Crystal & System & Method & Remark & O 1s BE shift (initial state only) vs. mean O BE of the defect-free film [eV] & ΔE$_{B}$(O 1s, initial state) with respect to the same site in the defect-free cell [eV] \\
\hline
amorphous multicomponent oxide with In, Ga and Zn cations in a mole ratio of 4:1:1 & O atom (neighbours Ga at 1.89 Å (which has 4 O), Ga at 1.89 Å (4 O), In at 2.27 Å (5 O), In at 2.28 Å (6 O); 2.49 Å from the defect) at an O vacancy (charge +2; the missing O was bonded to 3 In and 1 Ga; nearest metals Ga at 2.3 Å, In at 2.6 Å, In at 2.6 Å, In at 2.6 Å and Zn at 2.7 Å) & DFT-r2SCAN & not checked against measurements; a learned potential made the glass; without the cell's charged background, about 0.2 eV higher per unit of positive charge; with the core hole its sign may differ & 0.89 & 0.47 \\
amorphous multicomponent oxide with In, Ga and Zn cations in a mole ratio of 3:2:1 & O atom (bonded to 3 In and 1 Ga; 2.96 Å from the defect) at an O vacancy holding two H (charge +2; as one H on metal and a hydroxyl; the missing O was bonded to 3 In and 1 Ga; nearest metals In at 2.1 Å, In at 2.2 Å, Ga at 2.4 Å, In at 2.4 Å and Ga at 3.7 Å) & DFT-r2SCAN & not checked against measurements; a learned potential made the glass; without the cell's charged background, about 0.2 eV higher per unit of positive charge; with the core hole its sign may differ & 0.51 & -0.17 \\
amorphous Ga-Zn mixed oxide with a molar Ga-to-Zn ratio of 5:1 & O atom (bonded to 3 Ga; 2.77 Å from the defect) at an O vacancy holding one H (charge +1; as H on metal; the missing O was bonded to 3 Ga; nearest metals Ga at 1.9 Å, Ga at 2.0 Å, Ga at 2.3 Å, Ga at 3.4 Å and Ga at 3.4 Å) & DFT-r2SCAN & not checked against measurements; a learned potential made the glass; without the cell's charged background, about 0.2 eV higher per unit of positive charge; with the core hole its sign may differ & -0.54 & 0.03 \\
amorphous In-Ga-Zn oxide (In:Ga:Zn = 2:1:2) & O atom (bonded to 2 In, 1 Ga and 1 Zn; to 1 In, 1 Ga and 1 Zn without the defect; 2.66 Å from the defect) at an O vacancy holding one H (charge -1; as H on metal; the missing O was bonded to 2 In and 1 Ga; nearest metals Ga at 1.6 Å, In at 1.6 Å, In at 2.8 Å, Ga at 3.2 Å and Zn at 3.5 Å) & DFT-r2SCAN & not checked against measurements; a learned potential made the glass; it may ionize in a larger cell; metals trap two of the electrons, and in HSE06 such forms are almost never as stable as charge +1; without the cell's charged background, about 0.2 eV higher per unit of positive charge; with the core hole its sign may differ & 0.07 & 0.44 \\
amorphous multicomponent oxide with In, Ga and Zn cations in a mole ratio of 2:1:3 & O atom (bonded to 1 In and 3 Zn; 2.93 Å from the defect) at an O vacancy holding one H (charge -1; as H on metal; the missing O was bonded to 3 In and 1 Zn; nearest metals In at 2.0 Å, Zn at 2.4 Å, In at 2.4 Å, In at 2.5 Å and Zn at 2.9 Å) & DFT-r2SCAN & not checked against measurements; a learned potential made the glass; metals trap two of the electrons, and in HSE06 such forms are almost never as stable as charge +1; includes a lasting rearrangement of the glass; without the cell's charged background, about 0.2 eV higher per unit of positive charge; with the core hole its sign may differ & -0.41 & 0.10 \\
amorphous multicomponent oxide with In, Ga and Zn cations in a mole ratio of 1:2:1 & O atom (bonded to 1 In, 1 Ga and 1 Zn; to 1 In and 2 Ga without the defect; 3.28 Å from the defect) at interstitial H (charge -1; as a hydroxyl; nearest metals Ga at 2.4 Å, Ga at 2.5 Å, In at 3.1 Å, Ga at 3.3 Å and Ga at 3.3 Å) & DFT-r2SCAN & not checked against measurements; a learned potential made the glass; metals trap two of the electrons, and in HSE06 such forms are almost never as stable as charge +1; includes a lasting rearrangement of the glass; without the cell's charged background, about 0.2 eV higher per unit of positive charge; with the core hole its sign may differ & -0.28 & -0.64 \\
amorphous Ga-Zn mixed oxide with a molar Ga-to-Zn ratio of 1:1 & O atom (bonded to 2 Ga and 1 Zn; to 2 Ga and 2 Zn without the defect; 3.06 Å from the defect) at an O vacancy holding one H (charge +1; as H on metal; the missing O was bonded to 2 Ga and 1 Zn; nearest metals Ga at 1.6 Å, Ga at 2.0 Å, Zn at 2.5 Å, Zn at 3.1 Å and Zn at 3.3 Å) & DFT-r2SCAN & not checked against measurements; a learned potential made the glass; without the cell's charged background, about 0.2 eV higher per unit of positive charge; with the core hole its sign may differ & -0.23 & -0.71 \\
amorphous Ga2O3 & O atom (bonded to 3 Ga; 3.42 Å from the defect) at an O vacancy holding one H (charge +1; as H on metal; the missing O was bonded to 3 Ga; nearest metals Ga at 2.0 Å, Ga at 2.0 Å, Ga at 2.2 Å, Ga at 3.1 Å and Ga at 3.3 Å) & DFT-r2SCAN & not checked against measurements; a learned potential made the glass; without the cell's charged background, about 0.2 eV higher per unit of positive charge; with the core hole its sign may differ & 0.07 & 0.23 \\
amorphous multicomponent oxide with In, Ga and Zn cations in a mole ratio of 3:1:1 & O atom (bonded to 3 In and 1 Ga; 3.96 Å from the defect) at an O vacancy holding two H (charge +2; as one H on metal and a hydroxyl; the missing O was bonded to 2 In and 1 Ga; nearest metals Ga at 1.7 Å, In at 2.3 Å, In at 2.9 Å, In at 3.3 Å and Zn at 3.4 Å) & DFT-r2SCAN & not checked against measurements; a learned potential made the glass; includes a lasting rearrangement of the glass; without the cell's charged background, about 0.2 eV higher per unit of positive charge; with the core hole its sign may differ & 0.65 & 0.14 \\
amorphous In-Zn mixed oxide with a molar In-to-Zn ratio of 1:2 & O atom (of a hydroxyl; neighbours Zn at 1.99 Å (which has 4 O), Zn at 2.00 Å (4 O), Zn at 2.15 Å (4 O); H at 0.987 Å; 0.99 Å from the defect) at interstitial H (charge +1; as a hydroxyl; nearest metals Zn at 2.3 Å, Zn at 2.5 Å, Zn at 2.5 Å, In at 2.6 Å and Zn at 2.7 Å) & DFT-r2SCAN & not checked against measurements; a learned potential made the glass; without the cell's charged background, about 0.2 eV higher per unit of positive charge; with the core hole its sign may differ & 0.40 & 0.95 \\
amorphous In-Ga mixed oxide with a molar In-to-Ga ratio of 1:1 & O atom (bonded to 1 In and 2 Ga; 3.78 Å from the defect) at interstitial H (charge +1; as a hydroxyl; nearest metals In at 2.5 Å, Ga at 2.5 Å, Ga at 2.7 Å, Ga at 3.1 Å and Ga at 3.1 Å) & DFT-r2SCAN & not checked against measurements; a learned potential made the glass; includes a lasting rearrangement of the glass; without the cell's charged background, about 0.2 eV higher per unit of positive charge; with the core hole its sign may differ & 0.23 & 0.01 \\
amorphous In-Zn mixed oxide with a molar In-to-Zn ratio of 5:1 & O atom (bonded to 3 In and 1 Zn; 2.90 Å from the defect) at interstitial H (charge +1; as a hydroxyl; nearest metals In at 2.6 Å, In at 2.6 Å, In at 2.6 Å, In at 2.8 Å and Zn at 2.8 Å) & DFT-r2SCAN & not checked against measurements; a learned potential made the glass; includes a lasting rearrangement of the glass; without the cell's charged background, about 0.2 eV higher per unit of positive charge; with the core hole its sign may differ & 0.28 & 0.13 \\
amorphous Ga-Zn oxide (Ga:Zn = 2:1) & O atom (bonded to 2 Ga and 1 Zn; 2.64 Å from the defect) at interstitial H (charge -1; as H on metal; nearest metals Ga at 1.7 Å, Zn at 1.8 Å, Ga at 2.2 Å, Zn at 3.0 Å and Ga at 3.1 Å) & DFT-r2SCAN & not checked against measurements; a learned potential made the glass; usually not the lowest form at this charge; without the cell's charged background, about 0.2 eV higher per unit of positive charge; with the core hole its sign may differ & -0.14 & -0.17 \\
amorphous multicomponent oxide with In, Ga and Zn cations in a mole ratio of 1:3:2 & O atom (bonded to 1 In and 2 Ga; 2.78 Å from the defect) at interstitial H (charge +1; as a hydroxyl; nearest metals Ga at 2.4 Å, Ga at 2.5 Å, Ga at 2.5 Å, Zn at 2.6 Å and In at 3.1 Å) & DFT-r2SCAN & not checked against measurements; a learned potential made the glass; without the cell's charged background, about 0.2 eV higher per unit of positive charge; with the core hole its sign may differ & -0.01 & 0.28 \\
amorphous In-Ga mixed oxide with a molar In-to-Ga ratio of 2:1 & O atom (bonded to 2 In and 1 Ga; 3.07 Å from the defect) at an O vacancy (charge +2; the missing O was bonded to 4 In; nearest metals In at 2.3 Å, In at 2.4 Å, In at 2.5 Å, In at 2.8 Å and In at 3.0 Å) & DFT-r2SCAN & not checked against measurements; a learned potential made the glass; without the cell's charged background, about 0.2 eV higher per unit of positive charge; with the core hole its sign may differ & -0.04 & 0.42 \\
amorphous In-Ga mixed oxide with a molar In-to-Ga ratio of 1:2 & O atom (bonded to 3 Ga; 2.57 Å from the defect) at an O vacancy (charge +2; the missing O was bonded to 2 Ga; nearest metals Ga at 1.9 Å, Ga at 2.7 Å, Ga at 2.8 Å, In at 2.8 Å and Ga at 3.1 Å) & DFT-r2SCAN & not checked against measurements; a learned potential made the glass; without the cell's charged background, about 0.2 eV higher per unit of positive charge; with the core hole its sign may differ & -0.14 & 0.26 \\
amorphous In-Ga-Zn oxide (In:Ga:Zn = 1:4:1) & O atom (bonded to 3 Ga; 3.67 Å from the defect) at interstitial H (charge +1; as a hydroxyl; nearest metals Ga at 2.4 Å, In at 2.8 Å, Ga at 2.8 Å, Ga at 3.0 Å and In at 3.1 Å) & DFT-r2SCAN & not checked against measurements; a learned potential made the glass; without the cell's charged background, about 0.2 eV higher per unit of positive charge; with the core hole its sign may differ & -0.19 & 0.17 \\
amorphous InGaZnO4 (cooled at 270 K/ps) & O atom (bonded to 2 Ga and 1 Zn; 2.99 Å from the defect) at an O vacancy with one H 3.5 Å away (charge -1; as H on metal; the missing O was bonded to 1 In and 3 Zn; the metals nearest to the vacant site are In at 1.6 Å, In at 1.8 Å, Zn at 2.0 Å, Zn at 3.6 Å and In at 3.9 Å) & DFT-r2SCAN & not checked against measurements; a learned potential made the glass; metals trap two of the electrons, and in HSE06 such forms are almost never as stable as charge +1; includes a lasting rearrangement of the glass; without the cell's charged background, about 0.2 eV higher per unit of positive charge; with the core hole its sign may differ & 0.49 & -0.08 \\
amorphous In-Zn mixed oxide with a molar In-to-Zn ratio of 1:5 & O atom (bonded to 4 Zn; 3.10 Å from the defect) at interstitial H (charge +1; as a hydroxyl; nearest metals Zn at 2.3 Å, Zn at 2.4 Å, Zn at 2.5 Å, Zn at 2.5 Å and Zn at 2.8 Å) & DFT-r2SCAN & not checked against measurements; a learned potential made the glass; without the cell's charged background, about 0.2 eV higher per unit of positive charge; with the core hole its sign may differ & 0.21 & 0.24 \\
amorphous Ga-Zn oxide (Ga:Zn = 1:5) & O atom (bonded to 1 Ga and 3 Zn; 3.57 Å from the defect) at an O vacancy holding one H (charge -1; as H on metal; the missing O was bonded to 2 Ga and 1 Zn; nearest metals Ga at 1.6 Å, Zn at 2.0 Å, Ga at 2.9 Å, Zn at 3.0 Å and Zn at 3.3 Å) & DFT-r2SCAN & not checked against measurements; a learned potential made the glass; metals trap two of the electrons, and in HSE06 such forms are almost never as stable as charge +1; without the cell's charged background, about 0.2 eV higher per unit of positive charge; with the core hole its sign may differ & 0.20 & 0.11 \\
amorphous In-Ga-Zn oxide (In:Ga:Zn = 1:1:2) & O atom (neighbours Zn at 1.87 Å (which has 3 O), Zn at 1.96 Å (4 O), Zn at 1.97 Å (5 O), In at 2.26 Å (5 O); 2.96 Å from the defect) at an O vacancy (charge +2; the missing O was bonded to 1 Ga and 2 Zn; nearest metals Zn at 2.4 Å, Zn at 2.5 Å, Ga at 3.0 Å, Zn at 3.1 Å and Ga at 3.3 Å) & DFT-r2SCAN & not checked against measurements; a learned potential made the glass; without the cell's charged background, about 0.2 eV higher per unit of positive charge; with the core hole its sign may differ & 0.55 & 0.63 \\
amorphous In-Zn mixed oxide with a molar In-to-Zn ratio of 1:3 & O atom (bonded to 4 Zn; 2.96 Å from the defect) at interstitial H (charge +1; as a hydroxyl; nearest metals Zn at 2.3 Å, Zn at 2.5 Å, In at 2.8 Å, In at 2.8 Å and In at 3.0 Å) & DFT-r2SCAN & not checked against measurements; a learned potential made the glass; includes a lasting rearrangement of the glass; without the cell's charged background, about 0.2 eV higher per unit of positive charge; with the core hole its sign may differ & -0.18 & -0.06 \\
amorphous multicomponent oxide with In, Ga and Zn cations in a mole ratio of 5:1:3 & O atom (bonded to 1 In, 1 Ga and 2 Zn; to 1 Ga and 2 Zn without the defect; 2.74 Å from the defect) at an O vacancy holding one H (charge -1; as H on metal; the missing O was bonded to 2 In and 2 Zn; nearest metals In at 1.6 Å, In at 2.0 Å, Zn at 2.1 Å, Zn at 3.2 Å and Zn at 3.5 Å) & DFT-r2SCAN & not checked against measurements; a learned potential made the glass; metals trap two of the electrons, and in HSE06 such forms are almost never as stable as charge +1; without the cell's charged background, about 0.2 eV higher per unit of positive charge; with the core hole its sign may differ & 0.03 & -0.43 \\
amorphous In-Ga-Zn oxide (In:Ga:Zn = 2:3:1) & O atom (bonded to 2 In and 1 Ga; 3.09 Å from the defect) at interstitial H (charge +1; as a hydroxyl; nearest metals Ga at 2.5 Å, In at 2.6 Å, Ga at 2.7 Å, In at 2.9 Å and Ga at 2.9 Å) & DFT-r2SCAN & not checked against measurements; a learned potential made the glass; without the cell's charged background, about 0.2 eV higher per unit of positive charge; with the core hole its sign may differ & -0.22 & -0.01 \\